* bilayer of PtSSe (Se-Pt-S from the bottom) on ZrS2 in AbC AcB stacking, stacking sequence read from the bottom up, capital letters denote anions, lattice-matched by strain: HSE06 on r²SCAN+rVV10 geometries (remark: not checked against measurements) theoretical band gap 1.04 eV